DFT results

Task: estimate the DFT-r2SCAN result for the fcc Al(111) / ~10 Å melt-quenched TaN / fcc Al(111) junction (most stable of 3 small samples, bottom-up order, parallel close-packed rows, the two leads twinned) (remark: this method missed its lab check; a learned potential made the glass; the film is partly ordered).
Answer: lowest unrelaxed work of separation among the cuts 1.73 J m⁻², unrelaxed Wad, lower Al/TaN 4.21 J m⁻² and unrelaxed work of separation of the TaN/upper Al interface 5.46 J m⁻²

Task: estimate the DFT-r2SCAN result for the hcp Ru(0001) / about 10 Å of melt-quenched TaN / hcp Ru(0001) junction (energetically most favorable of 3 small supercell samples, bottom-to-top layer order, in-plane alignment with close-packed rows parallel) (remark: this method missed its lab check; a learned potential made the glass).
Answer: lowest unrelaxed work of separation among the cuts 4.64 J m⁻², relaxed W_sep at the weakest rigid cut 3.25 J m⁻², unrelaxed Wad, lower Ru/TaN 4.74 J m⁻² and unrelaxed work of separation of the TaN/upper Ru interface 5.67 J m⁻²